DFT results

With r2SCAN meta-GGA, we obtain for Sr₅(BO₃)₃Cl [C222₁, orthorhombic] an EFG tensor eigenvalue Vzz for Cl of -1.98 ×10²¹ V/m², an electric field gradient asymmetry η at the chlorine nucleus of 0.61, a Cl NQCC (absolute value) of 3.92 MHz and a highest nuclear quadrupole resonance frequency of chlorine of 2.08 MHz.
Calculations on potassium lead neptunium telluride (K₃Pb₂NpTe₆) [C2/m, monoclinic] with r²SCAN+rVV10 yield an EFG tensor eigenvalue Vzz for Pb of -2.27 ×10²¹ V/m² and an electric field gradient asymmetry η at the lead nucleus of 0.09.
With r²SCAN+rVV10, we obtain for MgCdTe2 [Amm2] an EFG tensor eigenvalue Vzz for Cd of 1.97 ×10²¹ V/m² and an electric field gradient asymmetry η at the cadmium nucleus of 0.17.
Calculations on K2NaZn2H5C4O14 [P21/c] with r²SCAN+rVV10 yield an EFG tensor eigenvalue Vzz for K of -1.88 ×10²¹ V/m², an electric field gradient asymmetry η at the potassium nucleus of 0.81, a K NQCC (absolute value) of 2.74 MHz, a highest nuclear quadrupole resonance frequency of potassium of 1.51 MHz, an EFG tensor eigenvalue Vzz for Na of 1.92 ×10²¹ V/m² and an electric field gradient asymmetry η at the sodium nucleus of 0.57.
With r2SCAN meta-GGA, we obtain for calcium silver aluminum germanide (Ca₃AgAl₃Ge₂) [P6̄2m, hexagonal] an EFG tensor eigenvalue Vzz for Al of -1.37 ×10²¹ V/m², an electric field gradient asymmetry η at the aluminum nucleus of 0.26, an Al NQCC (absolute value) of 4.84 MHz, a highest nuclear quadrupole resonance frequency of aluminum of 1.43 MHz, an EFG tensor eigenvalue Vzz for Ge of -12.8 ×10²¹ V/m² and an electric field gradient asymmetry η at the germanium nucleus of 0.00.
Calculations on lanthanum manganese nitride (LaMnN₃) [P1̄, triclinic] with r2SCAN meta-GGA yield an EFG tensor eigenvalue Vzz for La of 8.44 ×10²¹ V/m², an electric field gradient asymmetry η at the lanthanum nucleus of 0.16, a La NQCC (absolute value) of 42.1 MHz, a highest nuclear quadrupole resonance frequency of lanthanum of 8.99 MHz, an EFG tensor eigenvalue Vzz for Mn of 5.88 ×10²¹ V/m² and an electric field gradient asymmetry η at the manganese nucleus of 0.30.
With r2SCAN meta-GGA, we obtain for the Mg-Pd-Au-Sn compound Mg₅PdAu₂Sn₂ [P4/mbm, tetragonal] an EFG tensor eigenvalue Vzz for Pd of -7.91 ×10²¹ V/m², an electric field gradient asymmetry η at the palladium nucleus of 0.00, a Pd NQCC (absolute value) of 126 MHz and a highest nuclear quadrupole resonance frequency of palladium of 37.9 MHz.
Calculations on the La-Cu-Ga compound La₄CuGa [P2₁/m, monoclinic] with r2SCAN meta-GGA yield an EFG tensor eigenvalue Vzz for Cu of 8.17 ×10²¹ V/m², an electric field gradient asymmetry η at the copper nucleus of 0.34, a Cu NQCC (absolute value) of 43.4 MHz, a highest nuclear quadrupole resonance frequency of copper of 22.1 MHz, an EFG tensor eigenvalue Vzz for Ga of -2.14 ×10²¹ V/m² and an electric field gradient asymmetry η at the gallium nucleus of 0.72.
Calculations on Rb₂PuI₄Br₂ [C2/m, monoclinic] with r²SCAN+U yield an EFG tensor eigenvalue Vzz for Rb of -1.70 ×10²¹ V/m², an electric field gradient asymmetry η at the rubidium nucleus of 0.11, a Rb NQCC (absolute value) of 5.50 MHz, a highest nuclear quadrupole resonance frequency of rubidium of 2.76 MHz, an EFG tensor eigenvalue Vzz for I of 16.9 ×10²¹ V/m² and an electric field gradient asymmetry η at the iodine nucleus of 0.38.
Calculations on the Hf-Sn compound HfSn₂ [Fddd, orthorhombic] with r2SCAN meta-GGA yield an EFG tensor eigenvalue Vzz for Hf of -5.93 ×10²¹ V/m², an electric field gradient asymmetry η at the hafnium nucleus of 0.29, a Hf NQCC (absolute value) of 483 MHz, a highest nuclear quadrupole resonance frequency of hafnium of 103 MHz, an EFG tensor eigenvalue Vzz for Sn of -15.9 ×10²¹ V/m² and an electric field gradient asymmetry η at the tin nucleus of 0.58.
With r²SCAN+U+rVV10, we obtain for sodium thallium nickel bromide (Na₃Tl₃NiBr₈) [R3̄m, rhombohedral] an EFG tensor eigenvalue Vzz for Na of 0.37 ×10²¹ V/m², an electric field gradient asymmetry η at the sodium nucleus of 0.37, a Na NQCC (absolute value) of 0.925 MHz, a highest nuclear quadrupole resonance frequency of sodium of 0.473 MHz, an EFG tensor eigenvalue Vzz for Tl of -8.99 ×10²¹ V/m² and an electric field gradient asymmetry η at the thallium nucleus of 0.60.
Calculations on YScO₂Te [P2₁/m, monoclinic] with r2SCAN meta-GGA yield an EFG tensor eigenvalue Vzz for Te of -4.95 ×10²¹ V/m² and an electric field gradient asymmetry η at the tellurium nucleus of 0.47.